formula; system; method; result
aqueous [Ce(H2PO4)2(H2O)6]⁺; "square antiprismatic, doublet, ligand bound by 2 phosphoryl O, protonated at phosphoryl O ×4; ligand, in any protonation state: phosphate"; B3LYP-D4/C-PCM with no outer waters; "shortest phosphoryl O–Ce bond 2.416 Å; longest cerium–phosphoryl O bond length 2.445 Å; shortest Ce–OH2 bond length 2.581 Å; longest Ce–OH2 bond length 2.616 Å"
[Ce(C₂H₆O₇P₂)(OH)(H₂O)₅]+ in water; "dodecahedral, singlet, ligand bound by 2 phosphoryl O, protonated at alcohol O and phosphoryl O ×2; ligand, in any protonation state: 1-hydroxyethane-1,1-diphosphonate"; B3LYP-D4/C-PCM with no outer waters; "shortest phosphoryl O–Ce bond 2.253 Å; longest cerium–phosphoryl O bond length 2.269 Å; bond length R(Ce–OH) 2.089 Å; shortest Ce–OH2 bond length 2.526 Å; longest Ce–OH2 bond length 2.664 Å"